According to PBEsol, C3 Ge1 Si4 [P3m1] (remark: doubtful: the cell and its end members may not have kept one structure) has an enthalpy of mixing ΔH_mix from the P63mc end members SiC and SiGe of 235.1 meV per atom.